clean W(110), Mo(CO)6 adsorbed on a full inhibitor layer of iodoethane (bound by EtI → C2H4* + I* + ½ H2; 2.7 per nm²), less one molecule per cell,, supercell area of 1.48 nm² by r2SCAN+rVV10 (remark: the reference layer relaxed to a lower form) → closest O···W contact, O of the molecule to W of the surface 2.21 Å, Mo height of the precursor above the pristine layer's top heavy atom 3.0 Å, net QTAIM (Bader) charge of the adsorbed species -0.21 e
amorphous WO3 with 4.1 OH per nm² (a model of tungsten's native oxide), methoxo(methyl)bis(methylcyclopentadienyl)hafnium adsorbed, 1.46 nm² cell by r2SCAN+rVV10 (remark: one patch of a glass that a learned potential made) → closest O···W contact, O of the molecule to W of the surface 2.05 Å, closest Hf···O contact, Hf of the molecule to O of the surface 2.25 Å, maximum fractional increase in the molecule's Hf-O bond length upon adsorption 18 %, net QTAIM (Bader) charge of the adsorbed species 0.22 e